aqueous reaction H2O + H12N4O2Si4 (SMILES O[Si]1(O)N[SiH2]N[SiH2]N[SiH2]N1) → Si(OH)3(NHSiH2NHSiH2NHSiH2NH2), undissociated solutes at 1 mol L⁻¹ in pure water, no explicit solvent molecules by PBE0-D3(BJ)/SMD//B3LYP-D4 (remark: checked against only a few measurements) → reaction Gibbs energy ΔrG at 25 °C -19.0 kJ/mol
amorphous InGaZnO4 quenched at 3 K/ps, O atom (bonded to 1 In, 1 Ga and 2 Zn; 3.49 Å from the defect) at interstitial H (charge -1; as a hydroxyl; nearest metals Ga at 2.4 Å, In at 2.5 Å, In at 2.8 Å, In at 3.2 Å and Zn at 3.3 Å) by LAK on r²SCAN geometries (remark: such values missed their lab check; a learned potential made the glass; it may ionize in a larger cell; metals trap two of the electrons, and in HSE06 such forms are almost never as stable as charge +1; includes a lasting rearrangement of the glass; the sign means little, as η is near 1) → ¹⁷O QCC (C_Q) -2.80 MHz
gas-phase reaction SnF4 → SnF3 + F by CCSD(T)//PBE0-D3(BJ) → reaction enthalpy for bond cleavage at 298 K 450.0 kJ/mol
Ni2Si in Pnma, interstitial Ni by RPBE + transition-state theory with r²SCAN vibrations (remark: the same calculation in r2SCAN missed its lab check on diffusion in compounds) → log10 Dd ∥ c (defect diffusivity in cm²/s, T = 300 °C) -4.4
Mo((CH3)3CN)(N(CH3)2) adsorbed on Si-terminated Mo3Si(110) by rev-vdW-DF2 → adsorbate net charge from Bader charge analysis -0.96 e, adsorption-induced work function change at a coverage of one adsorbate per 1.35 nm² -0.94 eV, highest adsorbate normal-mode frequency (harmonic approximation) 3010 cm^-1
α-cristobalite SiO2(101) with 4.9 NH2 per nm², etch step (*O)3Si(NH2) + HF(g) + NH3(g) → (*O)2SiF(NH2) + *OH + NH3(g) (HF breaking the Si-O back bond, with NH3 as the proton's relay), 1.63 nm² cell by transition-state theory on HSE06-D3(BJ)//r²SCAN+rVV10 with a ωB97M-V cluster correction (remark: r2SCAN+rVV10 missed its lab check on barriers; the products lie above the transition state; the surface is metastable, as it has a lower form) → decadic logarithm of the barrier-crossing rate constant in s⁻¹ from the adsorbed state at 25 °C -5.6, decadic logarithm of the barrier-crossing rate constant in s⁻¹ from the adsorbed state at 250 °C 1.7, decadic logarithm of the barrier-crossing rate constant in s⁻¹ from the adsorbed state at 600 °C 5.6
metathesis reaction HfF4 + Si2H6 → HfHF3 + SiH3SiH2F in the gas phase by ωB97M-V//ωB97X-D3(BJ) (remark: not checked against measurements) → enthalpy of reaction at 298 K 94.9 kJ/mol, reaction Gibbs free energy (T = 100 °C, p = 1 bar) 84.9 kJ/mol, reaction Gibbs free energy (T = 200 °C, p = 1 bar) 82.4 kJ/mol, reaction Gibbs free energy (T = 300 °C, p = 1 bar) 80.0 kJ/mol, reaction Gibbs free energy (T = 400 °C, p = 1 bar) 77.5 kJ/mol
yttrium aluminum garnet (Y3Al5O12), antimony at the aluminum position (Sb_Al), at the 16a Wyckoff position, CN = 6 (O), d_avg = 1.92 Å, Δμi = 0 for all exchanged species, referenced to the pure elements by r²SCAN with HSE06 band edges (remark: not checked against measurements) → formation energy ΔEf with the Fermi level at the center of the bandgap 5.52 eV, thermodynamically stable charge state at EF = E_VBM + Eg/2 2 e